Simulation summary

gaseous Si(NH2), name: amidosilicon
functional: binary-encounter-Bethe (BEB) theory on Hartree-Fock orbitals with an ωB97M-V threshold
remark: this method missed its lab check
peak total electron-impact ionization cross section: 6.74 Å²

gaseous SiH3(OPh), name: (phenoxy)silane
functional: binary-encounter-Bethe (BEB) theory on Hartree-Fock orbitals with an ωB97M-V threshold
remark: this method missed its lab check
peak total electron-impact ionization cross section: 17.3 Å²